- Ni₂TaW₃ (Fmm2): r²SCAN mean distance from Ta to its 15 nearest neighbours 2.908 Å